Calculated properties

Formula & Symmetry & System & Functional & Result \\
\hline
trirutile MgBi$_2$O$_6$ & - & +1% uniaxial strain along [001] & optB88-vdW & energy difference ΔE with respect to the unstrained lattice 0.827 meV per atom; σ (uniaxial, tension positive) 1.921 GPa \\
Pd-Pt-Ag-Ga compound PdPtAgGa & I4/mmm, no. 139 & -1% biaxial strain in the (001) plane & MACE-MPA-0 (machine-learned potential) & energy difference ΔE with respect to the unstrained lattice 1.003 meV per atom; avg. in-plane stress (+ = tension) -1.049 GPa \\